{"compound": "EuRhPd", "space_group": "P4122", "method": "DFT-r2SCAN", "formation energy [eV/atom]": -0.6}
{"compound": "Ir₄Np₃Ge₄", "space_group": "Immm", "method": "DFT-r2SCAN", "density [g/cm³]": 14.50, "energy above competing phases [meV/atom]": 91, "cohesive energy [eV/atom]": 5.88, "states at Fermi level [per eV per atom]": 0.65}
{"compound": "AlAuY", "space_group": "Pnma", "method": "DFT-PBE", "density [g/cm³]": 8.23, "energy above competing phases [meV/atom]": -87, "cohesive energy [eV/atom]": 4.38, "states at Fermi level [per eV per atom]": 0.56}
{"compound": "FeCsF₄", "space_group": "I4̄2m", "method": "DFT-r2SCAN", "magnetic moment [μB/atom]": 0.8}
{"compound": "Al₆PtTb₂Si₄", "space_group": "R3̄m", "method": "DFT-PBE", "formation energy [eV/atom]": -0.5}
{"compound": "KTcO₅As", "space_group": "C2/c", "method": "DFT-r2SCAN", "formation energy [eV/atom]": -1.6}
{"compound": "CdPd₂Zr", "space_group": "Fm3̄m", "system": "(111) slab", "method": "DFT-r2SCAN", "work function [eV]": 4.4}
{"compound": "BeNi₆Li₃B₂", "space_group": "R3̄m", "method": "DFT-r2SCAN", "density [g/cm³]": 5.16, "cohesive energy [eV/atom]": 4.25, "states at Fermi level [per eV per atom]": 0.43}